Crystal  Symmetry  System  Method  Remark  Isotropic ¹⁷O HFCC [MHz]  ¹⁷O anisotropic HFCC A_aniso (A∥ = A_iso + 2A_aniso) [MHz]  CQ(¹⁷O) [MHz]  net unpaired spin inside the atomic Voronoi polyhedron [electrons]
hafnium oxide (HfO₂)  Pca2₁  La dopant on a Hf site (La_Hf), charge 0, spin 1/2, about C1 symmetry, nucleus: O with 1 O at 2.08 Å, 2 Hf at 2.09 to 2.10 Å and 1 La at 2.32 Å, with the most spin  DD-PBE0 on HSE06 geometries  a lower, rearranged state exists; the electron may be partly the host's own  -53.7  -85.7  -8.83  0.518